First-principles data

* A15 tantalum: HSE12s (remark: doubtful: the average over energy may be far from the value at the Fermi level itself, and can even change the other way) DOS within ~0.4 eV of EF 0.664 states/eV per atom